DFT results

DFT (r2SCAN) gives Cu8O7 (Cm) a heat of formation of -0.64 eV atom⁻¹. r²SCAN + SOC gives holes in the valence band of Ca2Nb2O7 (C2/m) a thermopower at 600 K for a doping level of 1e+18 cm⁻³ of 838 μV K⁻¹, a thermopower at 600 K for a doping level of 1e+19 cm⁻³ of 639 μV K⁻¹, a thermopower at 600 K for a doping level of 1e+20 cm⁻³ of 441 μV K⁻¹ and a thermopower at 600 K for a doping level of 1e+21 cm⁻³ of 247 μV K⁻¹.